Simulation summary

SrO3 in Aea2, no. 41 / DFT (r2SCAN) / energy of the nonpolar reference structure relative to the polar phase: 766 meV/atom
AuAsSe in Pca2_1, no. 29 / r2SCAN+rVV10 / energy of the nonpolar reference structure relative to the polar phase: 125 meV/atom